orthorhombic Ba2YInTe5 (#36) | DFT-PBE | formation energy -1.32 eV per atom
CsTiSSe (Pmm2) | DFT-PBE | formation energy -1.17 eV per atom
hexagonal Al5C3P (#186) | PET-MAD-S 1.6 (machine-learned potential) | formation energy -0.25 eV per atom
orthorhombic HfSiW2O10 (#25) | DFT-PBEsol | formation energy -2.39 eV per atom
tetragonal LiIn3As2Se2 (#115) | DFT (r2SCAN) | formation energy -0.72 eV per atom
trigonal ordered SnS1.5Te0.5 (#156) | r²SCAN+rVV10 (remark: doubtful: it includes the strain energy of another functional's geometry) | formation energy -0.41 eV per atom
Ta3Zr2N5 (R-3m) | MACE-MPA-0 (machine-learned potential) | formation energy -1.27 eV per atom
rhombohedral NaZrS2 (#160) | PET-OMat-S (machine-learned potential) | formation energy -1.51 eV per atom
hexagonal Ti4CdAlC2 (#187) | DFT-PBE | formation energy -0.67 eV per atom
rhombohedral PtCoSTe (#160) | vdW-DF-cx (remark: doubtful: it includes the strain energy of another functional's geometry) | formation energy -0.04 eV per atom
monoclinic ZnSnO2 (#6) | DFT (LDA) (remark: doubtful: it includes the strain energy of another functional's geometry) | formation energy -1.32 eV per atom
orthorhombic ordered Ge0.25Si0.75O2 (#65) | PBE+D3(BJ) | formation energy -2.45 eV per atom
rhombohedral AgCrS2 (#166) | PET-OMat-S (machine-learned potential) | formation energy -0.52 eV per atom
rhombohedral Mg2Cd2Zn3Se7 (#160) | SevenNet-0+D3(BJ) (machine-learned potential) | formation energy -0.79 eV per atom
monoclinic NiLiSe2S2 (#10) | PET-OMat-S (machine-learned potential) | formation energy -0.41 eV per atom
P5I2 (R-3m) | MACE-MPA-0 (machine-learned potential) (remark: doubtful: it includes the strain energy of another functional's geometry) | formation energy 0.25 eV per atom